* Hf2ZrVMn2Si4 (Cm), under uniaxial strain of +1.6% in the [010] direction: HISS+SOC calculated band gap 0.0 eV
* ordered Si1.5Sn0.5C (P3m1), (0001) plane strained biaxially by +0.75%: r2SCAN meta-GGA strain normal to the (0001) plane -0.229 %
* Nb7Ni (Im-3m): GGA-PBEsol bulk modulus 187 GPa
* Sc2Al3BN6 (R3), (0001) plane strained biaxially by +1%: LC-ωPBE calculated band gap 9.7 eV
* C22H24S2 (P-1), external pressure of 0.5 GPa: r2SCAN+D3(BJ) (remark: doubtful) hole mass (harmonic mean over directions) 2.735 m_e
* Zn4Si3GeO12 (P-1), at 5 GPa: GGA-PBEsol volume 8 Å³/atom
* InBiSb2S3Te3 (Cm), Cm ordered phase, 67% dissimilar pairs: rev-vdW-DF2 calculated band gap 0.3 eV
* S (P3_221), under uniaxial strain of +1.5% in the [0001] direction: HSE06+D3 calculated smallest direct gap 3.472 eV, energy relative to the unstrained cell 2.357 meV/atom, uniaxial stress, positive in tension 1.990 GPa